We ran rev-vdW-DF2 on an ordered monolayer of the alcohol C8H18O (R-OH → RO* + H*, R = octyl, H* on a surface anion) on bare AlN(10-10) (3.24 molecules per nm², 1 per cell) (remark: this kind of calculation missed its lab check; such tilts were far too large) and found that its inclination of the molecular tails to the surface normal is 55 deg. When CoSi2(111) (Si-terminated)/WC-type TaN(0001) (N-terminated) CSL interface with Ru in place of Co (substituting for Co 1.0 Å from the interface plane, one solute atom per 0.86 nm², matched at 7:12 surface cells, rotated by 10.9°, TaN strained by -2.2% and -2.2%) is calculated with r²SCAN (remark: not checked against measurements; an idealized interface, with no sites tried inside the TaN; a lower structure may exist; the clean interface may be only metastable), the bulk-to-segregation-site energy difference for the solute, substitutional in bulk CoSi2 as reference (negative = exothermic segregation) is -1.15 eV. When the gas-phase ligand exchange MoBr4 + SiH3N(CH3)2 → Mo(N(CH3)2)Br3 + SiH3Br is calculated with transition-state theory with Eckart tunneling on PBE0-D3(BJ)//ωB97X-D3(BJ) (remark: not checked against measurements; a lower saddle may exist; overstated, as the saddle lies below the reactants), the log₁₀ of the rate coefficient in cm³ molecule⁻¹ s⁻¹ at 100 °C in the high-pressure limit is -15.9, the log₁₀ of the rate coefficient in cm³ molecule⁻¹ s⁻¹ at 200 °C in the high-pressure limit is -15.8, the log₁₀ of the rate coefficient in cm³ molecule⁻¹ s⁻¹ at 300 °C in the high-pressure limit is -15.7 and the log₁₀ of the rate coefficient in cm³ molecule⁻¹ s⁻¹ at 400 °C in the high-pressure limit is -15.6. We ran rev-vdW-DF2 on the band of the rock of CH3 bonded to N (mixed with the antisymmetric deformation of CH3 bonded to N; the highest in wavenumber of 4 such; 5 modes per cell) at the reacting site after the step Ta(NMe2)5 → Ta(NMe2)4* + NMe2* on bare Ru(0001) (1.0 nm² cell) (remark: not checked against measurements; the product may have lower forms) and found that its surface-normal component of the infrared intensity per cell is 18 km/mol. We ran LDA + Kubo-Greenwood on PBEsol geometries on argon atoms randomly occupying rhodium lattice sites in Rh (No. 225) (5.8 per 100 lattice sites, atoms at rest, averaged over directions) and found that its electrical resistivity in the T → 0 limit is 22.7 μΩ cm and its ρ_res/c (c = defect concentration) is 3.9 μΩ cm per % of sites. When the reaction ScCp2Cl* → Sc(cyclo[CCHCHCHCH])CpCl* + H* on Al/Sc-terminated Al3Sc(111) is calculated with harmonic transition-state theory on RPBE//rev-vdW-DF2 (remark: an adsorbate's ring lies on the surface, and has nearly left its metal), the log10 of the reverse rate coefficient in s⁻¹ per surface site at 300 °C, for unit coverages of the reacting species is 1.6. When the gas-phase reaction WCl5 + cyclo[OSiH2OSiH2OSiH2OSiH2] → W(OSiH2OSiH2OSiH2OSiH2Cl)Cl4 (second reactant: a molecular model of a siloxane ring of four Si; surface modeled: silica) is calculated with ωB97X-D3(BJ) (remark: the new group bends back onto the metal, which a surface may not allow), the Hirshfeld charge at the W center of the product is 0.57 e and the partial charge on the reaction-site silicon of the product (Hirshfeld) is 0.40 e. When Bi_{As} in monoclinic As2Te3 (on the 4i site with 3 Te neighbours at a mean 2.67 Å) is calculated with r²SCAN+rVV10, the closest bismuth–tellurium distance, charge state 0 is 2.89 Å and the off-center displacement of Bi (charge state 0) is 0.34 Å. When a free-standing 5.12 nm thick (111) film of Ir (Fm-3m) (23 atomic layers, 300 K, current along [1-21]) is calculated with PBEsol on rescaled r²SCAN geometries (remark: not checked against measurements), the ballistic conductance per unit width at E − E_F = -0.2 eV is 113 G₀/nm, the ballistic conductance per unit width at E − E_F = -0.1 eV is 111 G₀/nm, the ballistic conductance per unit width at E − E_F = +0.1 eV is 109 G₀/nm and the ballistic conductance per unit width at E − E_F = +0.2 eV is 110 G₀/nm. We ran r²SCAN on BeTe (F-43m) (in shear on (111) along [11-2], other stresses relaxed) and found that its bond distance r_Be–Te (bond with the largest elongation, shear strain 0%) is 2.452 Å, its bond distance r_Be–Te (bond with the largest elongation, shear strain 1.4%) is 2.452 Å, its bond distance r_Be–Te (bond with the largest elongation, shear strain 3.5%) is 2.454 Å, its bond distance r_Be–Te (bond with the largest elongation, shear strain 7%) is 2.458 Å, its bond distance r_Be–Te (bond with the largest elongation, shear strain 10.5%) is 2.465 Å and its bond distance r_Be–Te (bond with the largest elongation, shear strain 14%) is 2.474 Å. We ran r²SCAN on the Hf_{La}–O_{i} pair in hexagonal La2O3 (No. 164) (charge +1, on the O site with 6 La at 2.73 Å) and found that its mean Bader charge per atom for 2 La atoms lying 3.1 Å from the defect center is 2.12 e, its net atomic charge from Bader analysis for one O atom 3.1 Å from the center of the defect is -1.36 e, its net atomic charge from Bader analysis for one La atom 3.4 Å from the center of the defect is 2.11 e, its net atomic charge from Bader analysis for one O atom 3.5 Å from the center of the defect is -1.36 e, its net atomic charge from Bader analysis for one O atom 3.6 Å from the center of the defect is -1.42 e and its net atomic charge from Bader analysis for one La atom 3.7 Å from the center of the defect is 2.11 e. When a surface O atom (bonded to H and 2 Al, and to W of the adsorbate; 0.1 Å above the adsorbate-free surface's top heavy atom) beside the adsorbed product of the step O-H* + O-WCl4* → (O)2WCl3* + HCl (earlier: WCl5 binds at O-H and loses Cl as HCl) on α-Al2O3 (0001) (hydroxylated, bridging OH: 15.3 nm⁻²) (coverage 0.73 per nm²) is calculated with r²SCAN ΔSCF on r²SCAN+rVV10 geometries (remark: its lab check passed, but had no case like this; the product may have lower forms), the binding energy E_b of the oxygen 1s level with respect to the vacuum level of the surface without adsorbates (calibrated to one measured line) is 536.56 eV, the ΔBE(O 1s) vs. the substrate peak is 2.32 eV, the initial-state contribution to the O 1s core-level shift relative to the substrate peak is 2.04 eV and the relaxation contribution to the O 1s chemical shift with respect to the substrate peak is 0.28 eV.